DFT results

When NbOCl<sub>3</sub> (niobium oxide trichloride) (P4<sub>2</sub>/mnm, no. 136) (under 3 GPa pressure) is calculated with r2SCAN+D3(BJ), the electron effective mass is 1.02 electron masses.
We ran DFT (PBE) on Au3TaSe3S (R3m) and found that its electron effective mass is 0.19 electron masses.
We ran DFT-LDA on MgB2H8 (P42nm) (-0.5% biaxial strain in the (100) plane) and found that its electron effective mass is 0.51 electron masses.
We ran PBE+U on NbVO<sub>5</sub> (Cm, no. 8) (shear strain of +4.5% between the [010] and [100] directions) and found that its electron effective mass is 1.47 electron masses.